DFT results

* Hf8HgGa2C4Bi4 (Pmm2, #25): r2SCAN+rVV10 mean atomic volume 20.8 Å3/atom
* GaGe2Si15Te2 (Cmc21): r2SCAN+D4 mean atomic volume 22.2 Å3/atom
* Bi2Ba2O5 (Pbam, #55): r2SCAN mean atomic volume 18.1 Å3/atom
* BeCo2Si (Fm-3m, #225), hydrogen interstitial (H_i): r2SCAN (remark: in a cell of 16 atoms) binding energy (BE) of one additional H atom -1.41 eV, partial atomic volume of a single added H atom 4.0 Å^3
* Bi3ScTa12O36 (Pm): r2SCANh net spin moment 0.00 μ_B/atom
* Sn2W2VTa4 (I4/mmm, #139): r2SCAN calculated electronic band gap 0.00 eV
* GaKGe (P4/nmm, #129): r2SCAN+rVV10 E_form -0.23 eV atom⁻¹
* TaIn6Bi6AcBa14O42 (R-3, #148): r2SCANh net spin moment 0.00 μ_B/atom
* Mg4CuO5(100) surface (C2/m, #12): r2SCAN+U surface energy 1.21 J/m²
* TlGdSe2 (P63/mmc), neutral Se vacancy: r2SCAN ΔM_tot per vacancy 0.00 Bohr magnetons
* LuAM (Al2Lu4O9): r2SCAN K0 151 GPa
* Hg5Rh12Sc9 (Cmmm, #65): r2SCAN mass density 9.86 g/cm³, energy relative to competing phases 48 meV/atom, E_coh 4.75 eV atom⁻¹, total DOS at the Fermi energy 0.32 per eV per atom
* HfAg2Tl2Te4 (P42/mcm, #132), compare: mixture: RPBE GGA-RPBE atomic volume 38.09 Å3/atom, E_form (GGA-RPBE) -0.471 eV atom⁻¹
* YbGe2As2 (R-3m, #166): r2SCAN+D4 mass density 7.12 g/cm³, energy relative to competing phases 111 meV/atom, total DOS at the Fermi energy 0.13 per eV per atom
* Zn3RaO4(10-10) surface (P3121, #152): band alignment in G0W0 (on r2SCAN's bands) G0W0 ionization potential of the most stable surface 5.69 eV, electron affinity χ at the G_0W_0 level 2.53 eV
* Sc2Pt2O7 (Fd-3m, #227): HSE06 Heyd–Scuseria–Ernzerhof (HSE06) bulk modulus B 233 GPa, elastic shear modulus μ at the HSE06 level 125 GPa, E (HSE06) 318 GPa